## Tl4HgBr6 in P4/mnc
HSE06 results
theoretical band gap: 2.52 eV

## MnNNi₂Zn in No. 123
r2SCAN results
2p orbital population per N atom (occupied states): 4.4
centroid of the occupied N 2p PDOS (EF = 0): -6.55 eV

## Pd₄Sb₄Sr₃ in No. 47
r2SCAN+rVV10 results
unscreened intraband plasma energy: 3.30 eV
lowest bare plasma energy over all polarisations: 2.96 eV
energy of the lowest plasmon mode: 12.74 eV
solar absorptivity of the opaque material: 55 %
luminous transmittance of a 10 nm thick film: 43 %
energy width ΔE of the hyperbolic window: 0.00 eV

## BaCaIr2Si2 in P4mm
r2SCAN+rVV10 results
wavelength of the dip in R(λ): 400 nm
reflectivity at the dip: 30 %

## In₃Mg₂Sn₄ in No. 12
r2SCAN results
Re εr at 633 nm wavelength: -19
imaginary dielectric function ε2(633 nm): 32

## CdCs₂F₆Sn in No. 123
r2SCAN shifted to the HSE06 gap results
theoretical excess of the optical onset over the energy gap: 1.35 eV
photon energy at which the direct absorption coefficient reaches 10 μm⁻¹: 3.51 eV
589 nm absorption coefficient due to k-conserving transitions: 0.00 per μm
theoretical maximum power conversion efficiency of a 0.5 μm thick solar cell from direct absorption: 1.2 %

## LiPaPdTe₃ in No. 11
r2SCAN+rVV10 results
theoretical lowest direct bandgap including spin-orbit interaction: 0.43 eV

## GeSbSc₄Se₂ in No. 10
r2SCAN results
product of resistivity and electron mean free path along the least favourable axis: 25.4 ×10⁻¹⁶ Ω m²